First-principles data

Within OFR2, ordered AlW0.5Mo0.5 (space group No. 225) is found to have a density of states N(E) averaged over approximately EF ± 0.2 eV of 1.214 states/eV per atom and an average vF of 4.430 10⁵ m/s.